Calculated properties

a-InGaZnO4 (cooling rate 270 K/ps), O atom (of a hydroxyl; neighbours Ga at 1.91 Å (which has 4 O), In at 2.24 Å (5 O), Zn at 2.33 Å (5 O); H at 0.973 Å; 0.97 Å from the defect) at interstitial H (charge -1; as a hydroxyl; nearest metals Ga at 2.5 Å, Zn at 2.6 Å, Ga at 2.6 Å, In at 2.8 Å and Ga at 3.0 Å) by HSE06 on r2SCAN geometries (remark: such values missed their lab check; a learned potential made the glass; metals trap two of the electrons, and in HSE06 such forms are almost never as stable as charge +1; includes a lasting rearrangement of the glass) -> quadrupole coupling C_Q of ¹⁷O -6.19 MHz, field-gradient asymmetry η 0.34